{"compound": "FeLaSi", "space_group": "P4/nmm", "system": "(100) surface plane, 4.0 Å film", "method": "PBEsol", "average nearest-neighbor distance [Å]": 2.379, "extent of the slab's atomic coordinates along the surface normal [Å]": 2.198, "closest atom–atom distance [Å]": 2.332}
{"compound": "Ga₄InAs₄Sb", "space_group": "R3m", "system": "(112̄0) surface plane, 8.3 Å film", "method": "PBEsol", "average nearest-neighbor distance [Å]": 2.478, "extent of the slab's atomic coordinates along the surface normal [Å]": 7.234, "closest atom–atom distance [Å]": 2.425}
{"compound": "TiNiSi", "space_group": "F-43m", "system": "(110) surface, 7.9 Å film", "method": "PBE", "average nearest-neighbor distance [Å]": 2.339, "extent of the slab's atomic coordinates along the surface normal [Å]": 5.896, "closest atom–atom distance [Å]": 2.306}
{"compound": "BaZrO2", "space_group": "R3m", "system": "(11-20) surface, 5.6 Å film", "method": "PBE", "average nearest-neighbor distance [Å]": 2.091, "extent of the slab's atomic coordinates along the surface normal [Å]": 5.470, "closest atom–atom distance [Å]": 1.888}
{"compound": "SnPbS₂", "space_group": "R3̄m", "system": "(101̄0) surface plane, 6.0 Å film", "method": "PBE", "average nearest-neighbor distance [Å]": 2.657, "extent of the slab's atomic coordinates along the surface normal [Å]": 5.419, "closest atom–atom distance [Å]": 2.435}
{"compound": "chalcopyrite ZnGeP₂", "system": "(110) surface plane, 5.8 Å film", "method": "PBE", "average nearest-neighbor distance [Å]": 2.317, "extent of the slab's atomic coordinates along the surface normal [Å]": 4.491, "closest atom–atom distance [Å]": 2.240}
{"compound": "sphalerite ZnTe", "system": "(110) surface plane, 10.9 Å film", "method": "PBE", "average nearest-neighbor distance [Å]": 2.630, "extent of the slab's atomic coordinates along the surface normal [Å]": 9.095, "closest atom–atom distance [Å]": 2.606}
{"compound": "Ir2Se3", "space_group": "Pbcn", "system": "(010) surface, 9.5 Å film", "method": "PBEsol", "average nearest-neighbor distance [Å]": 2.419, "extent of the slab's atomic coordinates along the surface normal [Å]": 8.990, "closest atom–atom distance [Å]": 2.375}
{"compound": "RhF₃", "space_group": "R3̄c", "system": "(112̄0) surface plane, 9.8 Å film", "method": "PBEsol", "average nearest-neighbor distance [Å]": 1.944, "extent of the slab's atomic coordinates along the surface normal [Å]": 9.400, "closest atom–atom distance [Å]": 1.872}
{"compound": "CrSi2", "space_group": "I4/mmm", "system": "(110) surface, 4.3 Å film", "method": "PBEsol", "remark": "doubtful", "average nearest-neighbor distance [Å]": 2.399, "extent of the slab's atomic coordinates along the surface normal [Å]": 2.254, "closest atom–atom distance [Å]": 2.399}
{"compound": "Fe", "space_group": "Fm3̄m", "system": "(111) surface plane, 5.9 Å film", "method": "PBEsol", "remark": "doubtful", "average nearest-neighbor distance [Å]": 2.354, "extent of the slab's atomic coordinates along the surface normal [Å]": 3.802, "closest atom–atom distance [Å]": 2.354}
{"compound": "CuInAl", "system": "(110) film, about 9 Å thick, with Mg for the outermost In", "method": "PBE", "average nearest-neighbor distance [Å]": 2.541, "geometric thickness (center to center of the outermost atoms) [Å]": 6.627, "substituent–host nearest-neighbor distance in the film [Å]": 2.600}
{"compound": "NiB", "space_group": "Cmcm", "system": "(100) surface plane, 7.2 Å film", "method": "PBEsol", "average nearest-neighbor distance [Å]": 1.889, "extent of the slab's atomic coordinates along the surface normal [Å]": 6.006, "closest atom–atom distance [Å]": 1.587}
{"compound": "InSc₂N₃", "space_group": "Immm", "system": "(001) surface plane, 9.7 Å film", "method": "PBE", "average nearest-neighbor distance [Å]": 2.151, "extent of the slab's atomic coordinates along the surface normal [Å]": 8.147, "closest atom–atom distance [Å]": 2.118}
{"compound": "Al₃Cu₂", "space_group": "P3̄m1", "system": "(0001) surface plane, 15.0 Å film", "method": "PBEsol", "average nearest-neighbor distance [Å]": 2.476, "extent of the slab's atomic coordinates along the surface normal [Å]": 13.55, "closest atom–atom distance [Å]": 2.424}
{"compound": "Fe5Ni", "space_group": "R-3m", "system": "(11-20) surface, 3.9 Å film", "method": "PBE", "average nearest-neighbor distance [Å]": 2.343, "extent of the slab's atomic coordinates along the surface normal [Å]": 2.130, "closest atom–atom distance [Å]": 2.334}
{"compound": "CuAl₂", "space_group": "P3̄m1", "system": "(101̄0) surface plane, 7.4 Å film", "method": "PBEsol", "average nearest-neighbor distance [Å]": 2.467, "extent of the slab's atomic coordinates along the surface normal [Å]": 6.107, "closest atom–atom distance [Å]": 2.458}
{"compound": "TiTaC₂", "space_group": "P4/mmm", "system": "(110) surface plane, 4.4 Å film", "method": "PBE", "average nearest-neighbor distance [Å]": 2.146, "extent of the slab's atomic coordinates along the surface normal [Å]": 2.288, "closest atom–atom distance [Å]": 2.135}
{"compound": "CdCl2", "space_group": "R-3m", "system": "sheet, 1 layer", "method": "PBE+D3(BJ)", "average nearest-neighbor distance [Å]": 2.660, "geometric thickness (center to center of the outermost atoms) [Å]": 2.916, "a-axis lattice constant [Å]": 3.854}
{"compound": "InTe", "space_group": "I4/mcm", "system": "(101) surface plane, 10.8 Å film", "method": "PBEsol", "average nearest-neighbor distance [Å]": 2.876, "extent of the slab's atomic coordinates along the surface normal [Å]": 9.014, "closest atom–atom distance [Å]": 2.669}
{"compound": "ordered Mg₀.₂₅Zn₀.₇₅O", "space_group": "Amm2", "system": "(010) surface plane, 3.9 Å film", "method": "PBEsol", "average nearest-neighbor distance [Å]": 1.901, "extent of the slab's atomic coordinates along the surface normal [Å]": 2.706, "closest atom–atom distance [Å]": 1.855}
{"compound": "NiSi", "system": "film, in (100) orientation,, about 8 Å thick, with Ge for the outermost Si", "method": "PBE", "average nearest-neighbor distance [Å]": 2.324, "geometric thickness (center to center of the outermost atoms) [Å]": 7.221, "substituent–host nearest-neighbor distance in the film [Å]": 2.428}
{"compound": "cotunnite SrF₂", "system": "(010) surface plane, 3.8 Å film", "method": "PBEsol", "average nearest-neighbor distance [Å]": 2.365, "extent of the slab's atomic coordinates along the surface normal [Å]": 2.360, "closest atom–atom distance [Å]": 2.363}
{"compound": "WNbC", "space_group": "P3m1", "system": "(112̄0) surface plane, 7.7 Å film", "method": "PBEsol", "average nearest-neighbor distance [Å]": 2.086, "extent of the slab's atomic coordinates along the surface normal [Å]": 6.184, "closest atom–atom distance [Å]": 2.018}
{"compound": "MgCaS₂", "space_group": "R3̄m", "system": "(101̄0) surface plane, 6.7 Å film", "method": "PBE", "average nearest-neighbor distance [Å]": 2.509, "extent of the slab's atomic coordinates along the surface normal [Å]": 6.913, "closest atom–atom distance [Å]": 2.384}
{"compound": "ZnAg₃", "space_group": "Pm3̄m", "system": "(111) surface plane, 6.9 Å film", "method": "PBEsol", "average nearest-neighbor distance [Å]": 2.815, "extent of the slab's atomic coordinates along the surface normal [Å]": 4.682, "closest atom–atom distance [Å]": 2.802}
{"compound": "marcasite-type FeP₂", "system": "(010) surface plane, 16.9 Å film", "method": "r2SCAN", "remark": "doubtful", "average nearest-neighbor distance [Å]": 2.212, "extent of the slab's atomic coordinates along the surface normal [Å]": 15.66, "closest atom–atom distance [Å]": 2.131}
{"compound": "SnTiSe₄", "space_group": "P2/m", "system": "nanosheet, 1 layer", "method": "PBE+D3(BJ)", "average nearest-neighbor distance [Å]": 2.600, "geometric thickness (center to center of the outermost atoms) [Å]": 3.180, "a-axis lattice constant [Å]": 3.598, "b-axis length [Å]": 6.559}
{"compound": "VTiC₂", "space_group": "R3̄m", "system": "(101̄0) surface plane, 5.2 Å film", "method": "PBE", "average nearest-neighbor distance [Å]": 1.935, "extent of the slab's atomic coordinates along the surface normal [Å]": 4.185, "closest atom–atom distance [Å]": 1.844}
{"compound": "zhangpeishanite (BaFCl)", "system": "(100) surface plane, 11.1 Å film", "method": "PBE", "average nearest-neighbor distance [Å]": 2.785, "extent of the slab's atomic coordinates along the surface normal [Å]": 9.035, "closest atom–atom distance [Å]": 2.519}
{"compound": "rocksalt SnTe", "space_group": "Fm3̄m", "system": "(001) surface plane, 12.6 Å film", "method": "PBEsol", "average nearest-neighbor distance [Å]": 2.960, "extent of the slab's atomic coordinates along the surface normal [Å]": 9.481, "closest atom–atom distance [Å]": 2.944}
{"compound": "NiBNBi", "space_group": "P4/nmm", "system": "sheet, 2 layers", "method": "PBE+D3(BJ)", "average nearest-neighbor distance [Å]": 1.886, "geometric thickness (center to center of the outermost atoms) [Å]": 13.02, "average interlayer distance d [Å]": 7.864}